Compound	System	Method	Remark	¹⁷⁷Hf isotropic hyperfine parameter a$_{iso}$ [MHz]	¹⁷⁷Hf anisotropic hyperfine parameter b (A∥ = a + 2b) [MHz]
baddeleyite-type hafnium oxide	vanadium substitutional on Hf, charge 0, spin 1/2, about C1 symmetry, nucleus: Hf with 7 O at 2.03 to 2.26 Å, 3.19 Å from the atom with the most spin	HSE06 hybrid DFT	hardly checked against measurements for such a metal; the isotropic part lacks core polarization	8.79	0.40